Computed values

Formula, Symmetry, Functional, Bulk modulus [GPa]
Ca3MnP3, Imm2, r2SCAN, 58
Zr2Ir3PtSi4, "P-4m2, no. 115", r2SCAN, 220